Computed values

Au<sub>2</sub>RhHf in P4/nmm by r2SCAN -> optical absorption per unit volume of a small spherical particle in water between 400 and 700 nm 13 μm²/μm³, optical absorption per unit volume of a small spherical particle in water between 700 and 1350 nm 7.0 μm²/μm³
Mo<sub>6</sub>Nb<sub>5</sub>Hf in Immm by r2SCAN -> optical absorption per unit volume of a small spherical particle in water between 400 and 700 nm 12 μm²/μm³, optical absorption per unit volume of a small spherical particle in water between 700 and 1350 nm 3.9 μm²/μm³
Zn<sub>3</sub>Au<sub>4</sub>MgY<sub>2</sub> in P-4m2 by r2SCAN -> optical absorption per unit volume of a small spherical particle in water between 400 and 700 nm 31 μm²/μm³, optical absorption per unit volume of a small spherical particle in water between 700 and 1350 nm 3.1 μm²/μm³
BiZr<sub>5</sub> in P-62m by r2SCAN -> optical absorption per unit volume of a small spherical particle in water between 400 and 700 nm 12 μm²/μm³, optical absorption per unit volume of a small spherical particle in water between 700 and 1350 nm 3.8 μm²/μm³
SrSeBr in Cmce by r²SCAN+rVV10 -> optical absorption per unit volume of a small spherical particle in water between 400 and 700 nm 30 μm²/μm³, optical absorption per unit volume of a small spherical particle in water between 700 and 1350 nm 1.6 μm²/μm³
YbCoGe2 in Cmcm by r2SCAN -> optical absorption per unit volume of a small spherical particle in water between 400 and 700 nm 19 μm²/μm³, optical absorption per unit volume of a small spherical particle in water between 700 and 1350 nm 7.8 μm²/μm³
EuBN<sub>2</sub> in R-3c by r2SCAN -> optical absorption per unit volume of a small spherical particle in water between 400 and 700 nm 9.4 μm²/μm³, optical absorption per unit volume of a small spherical particle in water between 700 and 1350 nm 13 μm²/μm³
Al<sub>5</sub>CuRh<sub>4</sub> in P4/mmm by r2SCAN -> optical absorption per unit volume of a small spherical particle in water between 400 and 700 nm 20 μm²/μm³, optical absorption per unit volume of a small spherical particle in water between 700 and 1350 nm 4.8 μm²/μm³
Ga<sub>3</sub>Co<sub>2</sub>Eu in Cmcm by r2SCAN -> optical absorption per unit volume of a small spherical particle in water between 400 and 700 nm 15 μm²/μm³, optical absorption per unit volume of a small spherical particle in water between 700 and 1350 nm 4.9 μm²/μm³
NiY<sub>2</sub>Ge in P2<sub>1</sub>/m by r2SCAN -> optical absorption per unit volume of a small spherical particle in water between 400 and 700 nm 20 μm²/μm³, optical absorption per unit volume of a small spherical particle in water between 700 and 1350 nm 5.5 μm²/μm³
Ir4Zn2SnGe in P4/mmm by r2SCAN -> optical absorption per unit volume of a small spherical particle in water between 400 and 700 nm 17 μm²/μm³, optical absorption per unit volume of a small spherical particle in water between 700 and 1350 nm 7.5 μm²/μm³
NiLa<sub>2</sub>As in Cmcm by r²SCAN+rVV10 -> optical absorption per unit volume of a small spherical particle in water between 400 and 700 nm 17 μm²/μm³, optical absorption per unit volume of a small spherical particle in water between 700 and 1350 nm 8.6 μm²/μm³